Simulation summary

We ran TASK on an O vacancy near the interface between amorphous HfO₂ and monolayer MoS₂, HfO₂ on top (1.1 Å from interface 1 in a-HfO₂, coordinated by 2 Hf) (remark: one site in one model; shallow levels aren't counted; the defect moves or rebonds away from this site; a lower structure may be missing) and found that its most stable charge state from VBM to CBM of ML MoS₂ is 2 e. When the gas-phase dissociative ionization e⁻ + B(tBu)Cl2 → BCl2⁺ + tBu + 2 e⁻ is calculated with ωB97M-V//ωB97X-D3(BJ) (remark: not checked against measurements), the thermochemical threshold at 0 K is 11.40 eV. We ran a mean-field microkinetic model on optB88-vdW//rev-vdW-DF2 (worse than guessing on published processes) on two-step molybdenum thermal ALD on a Mo(110) substrate with a MoO₂(acac)2–(CH₃)₃CNH₂ pulse sequence (doses: 10 Pa for 2 s then 100 Pa for 10 s, with 5 s purges, acac: acetylacetonate) (remark: this model missed its lab check; the model has no sink for the precursor's carbon, so any that stays limits growth; no growth of Mo, with solid C favoured; that may be false, as this functional puts deposition too far uphill) and found that its net Mo deposition per ALD cycle at 100 °C is 0.00 atoms/nm², its net Mo deposition per ALD cycle at 200 °C is 0.00 atoms/nm² and its net Mo deposition per ALD cycle at 300 °C is 0.00 atoms/nm². We ran B3LYP-D4/C-PCM on TS2 for Ge–O bond cleavage in GeH₂(SiH₃)-OH (SiGe cluster model) by aqueous HF₂⁻ (3 further explicit waters, etchant at 1 mol/L, associative path; at this point: 2 H transfers) and found that its length of the Ge–O bond to the leaving group is 2.023 Å and its imaginary-mode frequency νi (magnitude) is 352 cm-1. When the band of the antisymmetric Mo-Cl stretch of Cl bonded to Mo (the higher in wavenumber of 2 such; one mode per cell) at the reacting site after the step Si-H* + MoCl5 → Si-MoCl4* + HCl on Si(100)-(2×1), with one H on each dimer atom (1.2 nm² cell) is calculated with rev-vdW-DF2 (remark: the product may have lower forms), the mean length of the bonds involved in the stretch is 2.257 Å. We ran transition-state theory on ωB97M-V//r2SCAN+rVV10 on tricarbonyl(trimethylenemethane)ruthenium adsorbed on a full inhibitor layer of butylphosphonic acid (bound by BuPO3H2 + OH* → PC4H10O3* + H2O; 0.7 per nm²) on methylated amorphous SiO₂ with 2.8 Si-CH₃/nm² and 1.4 OH/nm² (model of SiOCH) (1.45 nm² supercell) (remark: not checked against measurements; one patch of a glass that a learned potential made; the slab may have a lower form; with estimated vibrations) and found that its Arrhenius activation energy of molecular desorption at 250 °C is 0.53 eV, its log10 of the molecular desorption rate constant in s⁻¹ at 150 °C is 11.2 and its log10 of the molecular desorption rate constant in s⁻¹ at 250 °C is 12.4. When silicon on the ruthenium sublattice at the γus configuration for (101̄0) slip by 1/3[1̄21̄0] in Ru (space group No. 194) is calculated with r²SCAN (remark: not checked against measurements), the ΔE_seg (site adjacent to the fault plane, nearest position, negative = segregation favored) is -0.287 eV and the segregation energy at the lowest-energy site near the fault (negative = bound) is -0.737 eV. We ran RPBE on r2SCAN+rVV10 geometries on Ru adatom on free-standing 1H-MoSe₂ monolayer with a MoSe_6 vacancy, one Mo removed with all six nearest Se (remark: the same calculation in r2SCAN+rVV10 missed its lab check; includes a lasting relaxation of the sheet; the empty opening is metastable; a lower state that displaces an atom of the sheet isn't counted) and found that its adsorption energy at the most stable site, relative to the isolated atom (positive = bound) is 6.44 eV and its energy at the most stable site relative to an adatom on the pristine sheet is -4.53 eV. We ran PBEsol + SOC + Boltzmann transport on fcc Ir(110) slab with one H adsorbate atom per surface supercell (surface unit cell of area 125 Å²) (remark: the same calculation in r2SCAN missed its lab check) and found that its fraction of drift momentum lost in surface scattering, 1 - p (0 if specular) is 0.484, its surface-scattering contribution to the resistivity–thickness product per surface, thick-film limit, averaged over current directions is 3.55 μΩ cm nm, its (ρ − ρ_bulk)·d per surface of a thick film, current parallel to [11̄0] is 2.73 μΩ cm nm, its (ρ − ρ_bulk)·d per surface of a thick film, current parallel to [001] is 4.38 μΩ cm nm, its diffuse electron scattering cross section per defect is 6.0 Å² and its resistivity-thickness product increment from surface defects, per unit areal density (1 nm⁻²), referenced to the clean surface is 0.44 μΩ cm nm. When gaseous Sn(NEtMe)⁻ (triplet, anion of: (ethylmethylamido)tin) is calculated with r2SCAN-D4//ωB97X-D3(BJ) (remark: the singlet is spin-contaminated, so the true gap is probably about twice this), the ΔE_elec(singlet − triplet) is 0.17 eV. We ran BEEF-vdW on rescaled rev-vdW-DF2 geometries on O/Cu(111) (oxygen coverage of 2.0 nm⁻², most stable position) (remark: the same calculation in rev-vdW-DF2 missed its lab check on pure metals) and found that its E_ads(O) vs. H₂O(g) − H₂(g) (exothermic if < 0) is 0.79 eV. When the gas-phase dissociative ionization e⁻ + IrF(CO)3 → IrF(CO)2 + CO⁺ + 2 e⁻ is calculated with ωB97M-V//ωB97X-D3(BJ) (remark: not checked against measurements), the thermochemical threshold at 0 K is 15.60 eV. We ran HSE06 on r2SCAN geometries on an O atom (bonded to 2 Ga and 1 Zn at 1.83 to 1.94 Å) in InGaZnO₄ (amorphous, low density, 5.24 g/cm³) (defect-free quenched configuration #4) (remark: such values missed their lab check; a learned potential made the glass) and found that its ¹⁷O quadrupole coupling constant (C_Q) is 5.09 MHz. When a free-standing (111) film of 5 cation layers cut from polar orthorhombic (Pca21) HfO2 (polar axis c, with 2 × (O replaced by NH) on each face per 45 Å² cell) is calculated with r2SCAN+rVV10 (remark: not checked against measurements), the cation interlayer distance d_1,2, counted from the positive polar face is 2.947 Å, the cation interlayer distance d_2,3, counted from the positive polar face is 2.954 Å, the cation interlayer distance d_3,4, counted from the positive polar face is 2.923 Å and the cation interlayer distance d_4,5, counted from the positive polar face is 2.933 Å. We ran B3LYP-D4/C-PCM with 12 explicit outer waters on [RuF₂(OH)₂(H₂O)₂](aq) (spin-1 octahedral complex) and found that its Ru–F bond length (avg.) is 1.917 Å, its average Ru–O(hydroxide) bond length is 1.941 Å, its average Ru–OH₂ bond length is 2.092 Å, its number of solute–H···OH₂ hydrogen bonds to the outer waters is 5 and its total number of HBs accepted from the outer solvating waters is 4. When the gas-phase dissociative electron attachment e⁻ + nPrCHO → CH2CH2CHO⁻ + CH3 (parent molecule: butanal) is calculated with r2SCAN-D4//ωB97X-D3(BJ) (remark: not checked against measurements), the thermochemical threshold at 0 K is 2.74 eV. When N₂O/r-SnO₂(110) (clean) (intact molecule, surface coverage 0.78 nm^-2) is calculated with ωB97M-V//r2SCAN+rVV10 (remark: depends on the slab's thickness), the binding energy to the surface (negative if bound) is -0.63 eV. We ran HSE06-D3(BJ)//r2SCAN+rVV10 on the reaction Mo(PhEt)2 → Mo(PhEt)* + PhEt (Mo(PhEt)2 = bis(ethylbenzene)molybdenum) on amorphous Ta₂O₅ with 4.7 OH/nm² (1.27 nm² supercell) (remark: r2SCAN+rVV10 missed its lab check on barriers; a lower path may exist; crowded by its periodic images; from a constrained structure, not a true saddle; one patch of a glass that a learned potential made; the slab has a lower form) and found that its Ea from the adsorbed state is 2.87 eV. We ran ωB97X-D3(BJ) on gaseous GaCl(AsH3)⁻ (doublet, anion of: (arsine)chlorogallium) and found that its ZPVE is 0.657 eV, its lowest harmonic vibrational wavenumber is 85 cm-1 and its harmonic wavenumber of the highest-frequency mode is 2253 cm-1. We ran optB88-vdW//r2SCAN+rVV10 on Mo(CO)6 adsorbed on a full inhibitor layer of isopropanol (bound by iPrOH + OH* → C3H7O* + H2O; 3.6 per nm²), less one molecule per cell, on amorphous Al₂O₃ with 7.2 OH/nm² (1.11 nm² supercell) (remark: not checked against measurements; one patch of a glass that a learned potential made; the slab has a lower form) and found that its non-dissociative adsorption energy (negative if bound) is -0.84 eV. We ran ωB97X-D3(BJ) on gaseous LaCp (name: (cyclopentadienyl)lanthanum) (remark: a ground state's spin is unsure) and found that its La Hirshfeld charge is 0.25 e and its Hirshfeld partial charge on the cyclopentadienyl (Cp) ligand is -0.25 e. We ran RPBE//rev-vdW-DF2 on Al1 Pt2 (space group No. 62) and found that its enthalpy of formation at 298 K (harmonic approximation) is -0.842 eV per atom. When HfI4 adsorbed on a full inhibitor layer of acetylacetone (enol) (bound by Hacac + NH2* → C5H7O2* + NH3; 3.4 per nm²) on amorphous Si₃N₄ with 4.3×10¹⁴ cm⁻² NH₂ and 4.3×10¹⁴ cm⁻² NH (1.16 nm² supercell) is calculated with transition-state theory on HSE06-D3(BJ)//r2SCAN+rVV10 (remark: not checked against measurements; one patch of a glass that a learned potential made; the slab has a lower form; with estimated vibrations), the Arrhenius activation energy of molecular desorption at 250 °C is 1.64 eV, the log10 of the molecular desorption rate constant in s⁻¹ at 150 °C is 0.2, the log10 of the molecular desorption rate constant in s⁻¹ at 250 °C is 4.0 and the log10 of the molecular desorption rate constant in s⁻¹ at 350 °C is 6.5. We ran r²SCAN on SiC (space group P63mc) (4H polytype, in shear on (0001) along [1-100], other stresses relaxed) and found that its lowest phonon frequency at 28% shear strain (small-supercell wavevectors, translational modes excluded, negative if imaginary) is 3.34 THz.